Calculations on one HF molecule on free-standing monolayer h-BN with a triangular 16-atom hole (ten B and six N) whose 12 rim atoms are replaced by O (physisorption site on the upper side (defect sides inequivalent after relaxation)) with r2SCAN+rVV10 yield a maximum displacement of the membrane atoms of 0.05 Å and a net spin magnetic moment μs of 0.00 μ_B.